Simulation summary

Q: What does LAK give for tetragonal barium titanium oxide (remark: doubtful)?
A: The directionally averaged hole effective mass (harmonic mean) is 1.248 mₑ.

Q: What does PET-MAD-S 1.6 (machine-learned potential) give for ordered In$_{0.25}$Ga$_{0.5}$Al$_{0.25}$Sb [#160]?
A: The formation energy per atom is -0.23 eV atom⁻¹.